Computed values

We ran ωB97X-D3(BJ) on the homogeneous gas reaction Al(CH<sub>3</sub>)<sub>2</sub>Cl + NH<sub>2</sub> → Al(CH<sub>2</sub>)(CH<sub>3</sub>)Cl + NH<sub>3</sub> (abstraction route) and found that its Hirshfeld charge q(Al) in the first product is 0.55 e, its new N–H bond length in the second product is 1.01 Å, its second-product Mayer bond order for the newly created N–H bond is 1.00 and its Hirshfeld partial charge q(N) in the second product is -0.33 e.

We ran DFT (PBEsol) on the band of the Si-C stretch of CH3 bonded to Si (mixed with the wag of SiH2 bonded to C and Ge; one mode per cell) at the reacting site after the step SiH3CH3(g) → SiH2CH3* + H* (at the two atoms of one dimer (bare Ge and bare Ge)) on pristine Ge(001)(2×1) (2.6 nm² surface cell) (remark: the product may have lower forms) and found that its mean bond length ⟨r⟩ of the stretching bonds is 1.875 Å.

When the band of the bend of OH bonded to Si (mixed with the Si-O stretch of OH bonded to Si; one mode per cell) at the reacting site after the step O-H* + Ir(MeCp)(chd) → O-Ir(chd)* + MeCpH (chd = 1,3-cyclohexadiene) on α-cristobalite SiO<sub>2</sub>(101) with a single-silanol density of 4.9 nm⁻² (1.6 nm² surface cell) is calculated with DFT (PBEsol) (remark: not checked against measurements; the product may have lower forms; rough, from few k-points), the in-plane infrared intensity I<sub>x</sub> + I<sub>y</sub> per cell is 5.0 km/mol.

We ran DFT (r2SCAN) on Sb migration by the vacancy mechanism in Mo in Im-3m (on Mo's site, paired with a vacancy of Mo) and found that its net Bader charge of the Sb atom in the transition state is -0.49 e, its Sb magnetic moment at the saddle point is 0 μB, its relaxation volume at the saddle point is -2.0 Å3 and its d<sub>min</sub>(Sb-Mo) at the TS is 2.76 Å.

We ran B2GP-PLYP-D3(BJ)//ωB97X-D3(BJ) on gaseous V(O)Et3 (name: triethyloxovanadium) (remark: not checked against measurements) and found that its adiabatic ionization potential with rearrangement of the cation is 6.62 eV, its E(neutral) − E(anion) with both at the neutral equilibrium geometry is 0.27 eV, its electron affinity E(optimized neutral) − E(optimized anion) is 0.99 eV and its anion VDE is 1.32 eV.

We ran rev-vdW-DF2 on H2 adsorbed on Si-terminated PtSi(011) (axes b < a < c) precovered with 5.1 H per nm² (1.58 nm² cell) and found that its sum of net atomic Bader charges over the adsorbate is -0.01 e, its ΔΦ (after minus before adsorption) is -0.01 eV and its maximum harmonic vibrational wavenumber of the adsorbate is 4266 cm^-1.

We ran TASK on a V_O–2H complex near the o-Hf<sub>0.5</sub>Zr<sub>0.5</sub>O<sub>2</sub>(100)/a-SiO<sub>2</sub> interface (distance from interface 1 into the amorphous SiO<sub>2</sub>: 5.7 Å) (remark: one site in one model; a metastable level in HSE06; the passivant doesn't stay bonded at the defect; includes a wider rearrangement of the stack; the same calculation in HSE06 missed its lab check) and found that its E<sub>t</sub> − E<sub>V</sub> (+4/+3, o-Hf<sub>0.5</sub>Zr<sub>0.5</sub>O<sub>2</sub>) is 1.05 eV.

We ran LAK on r²SCAN geometries on an O atom (bonded to 2 Ga and 1 Zn at 1.82 to 2.00 Å) in In-Ga-Zn oxide (amorphous, 1:3:2 metal atomic ratio) (pristine, quenched model 8) (remark: such values missed their lab check; a learned potential made the glass) and found that its electric quadrupole coupling constant C_Q of the O-17 nucleus is 5.12 MHz.

When a W monovacancy in 2H-WSe<sub>2</sub> (total spin moment of 2 μB in the 0 charge state and 3 μB in the -1 charge state, with a metastable structure in the 0 charge state) is calculated with HSE06 + one-dimensional multiphonon theory (remark: the spin is unsure; the carrier changes its orbital on the way; from an extrapolated curve; other routes probably dominate; such values missed their lab check badly, and real capture can be far faster), the direct non-radiative multiphonon capture cross-section for holes at room temperature, defect initially in charge state -1 is 1.9e-20 cm², the direct non-radiative multiphonon capture cross-section for holes at 150 K, defect initially in charge state -1 is 1.5e-23 cm², the direct non-radiative multiphonon capture cross-section for holes at 450 K, defect initially in charge state -1 is 1e-18 cm², the nonradiative hole capture coefficient at room temperature, direct multiphonon emission, for a centre initially in charge state -1 is 2.5e-13 cm³/s and the local Arrhenius activation energy of the cross-section for capturing a hole at charge -1, near 300 K is 0.27 eV.

We ran binary-encounter-Bethe (BEB) theory on Hartree-Fock orbitals with an ωB97M-V threshold on gaseous ZnH(OH) (name: hydrido(hydroxo)zinc) (remark: this method missed its lab check) and found that its maximum total EI cross section is 5.12 Å².

When an F atom (bonded to 2 Hf of the surface) of reacted XeF2 (split into Xe (with no bond to the surface) and 2 × F (on Hf)) on hydroxylated monoclinic HfO<sub>2</sub>(001) surface (7.6 bridging OH/nm²) (adsorbed at an areal density of 0.95/nm²) is calculated with r²SCAN ΔSCF on r²SCAN+rVV10 geometries (remark: its lab check passed, but had no case like this; other products may be lower), the F 1s core ionization energy (relative to the vacuum level of the surface with no adsorbate, calibrated using one experimental peak) is 690.47 eV.

When an H atom (neighbours Zn at 1.69 Å (which has 3 O), Zn at 1.76 Å (3 O); nearest O at 2.71 and 2.80 Å) at an O vacancy holding two H (charge +2; as one H on metal and a hydroxyl; the missing O was bonded to 2 In and 2 Zn; nearest metals Zn at 1.9 Å, Zn at 1.9 Å, In at 2.6 Å, In at 2.9 Å and Zn at 3.3 Å) in amorphous In-Zn oxide (In:Zn = 1:5) is calculated with LAK on r²SCAN geometries (remark: such values missed their lab check, which had only other elements; a learned potential made the glass), the quadrupolar coupling C_Q(²H) is 0.055 MHz and the quadrupolar asymmetry parameter η<sub>Q</sub> is 0.21.